Computed values

[HISS] tetragonal YIn4As5 (I-4m2): atomic volume = 29.1 Å3/atom
[BEEF-vdW] hexagonal molybdenum disilicide, (10-10) plane strained biaxially by +1.2%: lowest q = 0 optical phonon frequency ν_opt (minus sign if imaginary) = 189.3 cm-1
[PBEsol+D3] cubic Cs2SrCdCl6 (Fm-3m): me* = 0.38 m_e
[MACE-MPA-0 (machine-learned potential)] hexagonal Pd6Ge2S (P-62m) (remark: doubtful: it relaxed to a cell whose proportions differ from the given one's by over 8%): bulk elastic modulus = 133 GPa
[MACE-MPA-0 (machine-learned potential)] orthorhombic Fe2InB2 (Cmmm) (remark: not the ground state): atomic volume = 10.4 Å3/atom
[r2SCAN meta-GGA] rhombohedral Ag3Si2 (R-3m): density of electronic states g(E) within roughly 0.2 eV on either side of the Fermi level = 0.276 states/eV per atom
[DFT (PBEsol)] orthorhombic TaRh2 (Cmmm), (001) plane strained biaxially by +0.8%: atomic volume = 14.8 Å3/atom
[DFT (PBEsol)] monoclinic WTiSiGe3 (C2): bulk elastic modulus = 161 GPa
[r2SCAN meta-GGA] Sc4In3N7 (R3m): ΔEf = -1.20 eV per atom
[PET-OMat-S (machine-learned potential)] tetragonal TiIr2Cu (I4/mmm): C44 = 120.4 GPa, Voigt-Reuss-Hill Poisson ratio ν_VRH = 0.346, longitudinal sound velocity vl (polycrystalline) = 4.703 km s⁻¹, polycrystalline shear wave velocity = 2.279 km s⁻¹, θD from the mean sound velocity = 315.6 K
[WC] tetragonal K2NaAuO (P4/mmm) (remark: doubtful: it includes the strain energy of another functional's geometry): ΔEf = -0.71 eV per atom
[DFT (PBEsol)] monoclinic Al4GeO8 (C2/m), -2% uniaxial strain parallel to [100]: calculated band gap = 3.92 eV
[PET-MAD-S 1.6+D3(BJ) (machine-learned potential)] rhombohedral Ca3W2O9 (R-3m): atomic volume = 11.8 Å3/atom
[DFT (PBEsol)] orthorhombic HfNiSi (Pnma), at the lattice parameters of HfPtSi: mean NN distance = 2.526 Å, average Ni-site bond length (4 nearest neighbors) = 2.456 Å
[r2SCAN meta-GGA] trigonal TiWP2 (P-3m1): cell parameter a = 3.236 Å, lattice parameter c = 6.497 Å, density = 8.278 g/cm³, mean NN distance = 2.473 Å
[MS-B86bl] Pd2AuAl (P4/mmm): density of electronic states g(E) within roughly 0.2 eV on either side of the Fermi level = 0.313 states/eV per atom, mean Fermi velocity ⟨vF⟩ = 8.414 10⁵ m/s
[HISS] tetragonal YZrN2 (P4/mmm): density of electronic states g(E) within roughly 0.2 eV on either side of the Fermi level = 0.185 states/eV per atom, mean Fermi velocity ⟨vF⟩ = 10.59 10⁵ m/s
[r2SCAN+D3(BJ)-ATM] tetragonal Y2SiMoO8 (I-4), (001) plane strained biaxially by +2.4%: atomic volume = 11.9 Å3/atom
[HSE06 hybrid DFT] Ga3BN3As (P3m1): ΔEf = -0.10 eV per atom
[optB86b-vdW] orthorhombic HfTiNi2W2 (Imm2) (remark: doubtful: it includes the strain energy of another functional's geometry): ΔEf = -0.10 eV per atom
[PET-OMAD-S (machine-learned potential)] monoclinic Lu2ScZrP4 (P2/m): atomic volume = 19.0 Å3/atom
[DFT (PBEsol)] HfZrRh2P2 (R3m): directional harmonic mean hole mass ⟨1/mh*⟩⁻¹ = 0.354 m_e, G_Hill = 61.31 GPa, Young's modulus E in the Hill approximation = 164.9 GPa, C11 = 268.3 GPa, C12 = 137.1 GPa
[rigid-ion Morse (force field)] orthorhombic ZrSn3O8 (Immm): atomic volume = 12.2 Å3/atom
[optB88-vdW] tetragonal LaIrGe2Si (I4mm): atomic volume = 19.9 Å3/atom